| Crystal | Space group | Functional | Calculated electronic band gap [eV] |
|---|---|---|---|
| monoclinic K$_{2}$CrF$_{8}$ (potassium chromium fluoride) | C2/m | DFT-HSE06 | 2.28 |
| RbLiCdO2 | C2/m | DFT-HSE06 | 2.64 |
| triclinic C$_{16}$H$_{20}$CoMo$_{6}$N$_{6}$O$_{22}$ | P-1 | DFT-HSE06 | 2.98 |
| orthorhombic CsRhNp$_{2}$S$_{4}$ (cesium rhodium neptunium sulfide) | Cmcm | DFT-HSE06 | 0.00 |
| AgNi2CoF8 | Cmmm | DFT-HSE06 | 0.54 |
| tetragonal Sr$_{2}$YCr$_{3}$O$_{8}$ (strontium yttrium chromium oxide) | P4/mmm | DFT-HSE06 | 0.00 |
| rhombohedral FeF$_{3}$·9H$_{2}$O | R3 | DFT-HSE06 | 4.72 |
| orthorhombic Rb$_{2}$MoBr$_{5}$Cl | Fmm2 | DFT-HSE06 | 1.29 |
| trigonal CeLi₂F₆ | No. 162 | DFT-HSE06 | 5.11 |
| PbTiF6 | R-3m | DFT-r2SCAN | 4.81 |
| orthorhombic Li$_{2}$NpO$_{3}$ (lithium neptunium oxide) | Cmmm | DFT-HSE06 | 3.09 |
| cubic Tl$_{6}$CdI$_{2}$Br$_{6}$ | Fm-3m | r2SCAN+rVV10 | 2.66 |